DFT results

crystal & symmetry & case & theory & remark & isotropic ³³S hyperfine coupling a [MHz] & axial ³³S hyperfine coupling b (A∥ = a + 2b) [MHz] \\
\hline
baddeleyite-type HfO$_2$ & - & complex formed by a sulfur substitutional on oxygen and a lutetium substitutional on hafnium, charge 0, spin 1/2, on the O site with 3 Hf at a mean 2.08 Å, about C1 symmetry, nucleus: S with 2 O at 2.35 to 2.57 Å, 3 Hf at 2.44 to 2.76 Å and 1 Lu at 2.89 Å, part of the defect and with the most spin & HSE06 & this charge is never the stable one; the isotropic part lacks core polarization & 29.2 & 60.2 \\
cubic C & Fd-3m, cubic & substitutional sulfur impurity, charge -1, spin 1/2, about C2v symmetry, nucleus: S with 4 C at 1.71 to 1.80 Å, part of the defect and with the most spin & PBEsol on HSE06 geometries & probably depends on the cell's size; the isotropic part lacks core polarization & 14.0 & 19.6 \\
alpha-quartz SiO$_2$ & - & complex formed by a sodium interstitial defect and a sulfur substitutional on oxygen, charge 0, spin 1/2, about C1 symmetry, nucleus: S with 2 Si at 2.06 to 2.24 Å and 1 Na at 2.69 Å, part of the defect, 2.24 Å from the atom with the most spin & PBEsol on HSE06 geometries & the isotropic part lacks core polarization & 15.0 & 2.97 \\